compound & space group & functional & remark & mixing energy relative to ZnGa$_2$O$_4$ and MgGa$_2$O$_4$ in the Fd$\bar{3}$m structure [meV per atom] \\
\hline
magnesium zinc gallium oxide MgZnGa$_4$O$_8$ & F$\bar{4}$3m & DFT-LDA & doubtful: it includes the strain energy of another functional's geometry & -2.717 \\